Calculated properties

Task: estimate the r2SCAN+SOC result for Hf$_{2}$BaAs$_{2}$ (space group I4/mmm, No. 139).
Answer: electronic DOS in a window of about ±0.2 eV centered on the Fermi energy 0.665 states/eV per atom

Q: What does HSE06 give for V4Ir (space group C2/m)?
A: The ΔH$_{f}$ is -0.43 eV/atom.

Task: estimate the AM05 result for Nb2VN3 (space group Amm2).
Answer: theoretical energy gap 0.00 eV

Q: What does HSE06 give for CuNbTi$_{2}$ (space group Fm$\bar{3}$m, No. 225)?
A: The electronic DOS in a window of about ±0.2 eV centered on the Fermi energy is 0.786 states/eV per atom, the average v$_{F}$ is 3.032 10⁵ m/s, the Hill shear modulus is 57.77 GPa, the Young's modulus (Voigt–Reuss–Hill average) is 152.5 GPa, the elastic stiffness c11 is 210.5 GPa and the elastic stiffness c12 is 106.0 GPa.

Q: What does r2SCAN give for BAl$_{3}$P$_{2}$As$_{2}$ (space group Pmm2, No. 25)?
A: The ΔH$_{f}$ is -0.41 eV/atom.

Q: What does HSEsol give for Co$_{3}$YB$_{2}$ (space group P6/mmm, No. 191) (at p = 5 GPa) (remark: without LO-TO splitting)?
A: The highest-frequency Γ mode without LO–TO splitting is 638 cm^-1.

Q: What does MACE-MPA-0 (machine-learned potential) give for AlAgGeSeS$_{3}$ (space group P1, No. 1)?
A: The bulk elastic modulus is 34 GPa.

Q: What does rev-vdW-DF2 give for Na$_{2}$RbBN$_{2}$ (space group I4/mmm, No. 139)?
A: The Hill shear modulus is 17.30 GPa, the Young's modulus (Voigt–Reuss–Hill average) is 46.01 GPa, the elastic stiffness c11 is 80.20 GPa, the elastic stiffness c12 is 23.14 GPa and the elastic stiffness c13 is 32.83 GPa.